1. unsupported (110) nanosheet comprising 6 cationic layers of t-ZrO2 (P42/nmc), orientation given for a 3.6 × 3.6 × 5.2 Å bulk cell, each surface carrying 2 adsorbed H2O per 26 Å²: r2SCAN+rVV10 (remark: not checked against measurements) surface stress along the cell's 5.08 Å edge (positive if tensile) -0.72 N/m, surface stress perpendicular to the cell's 5.08 Å edge (positive if tensile) 0.23 N/m, magnitude of the shear surface stress along the cell's 5.08 Å edge 0.01 N/m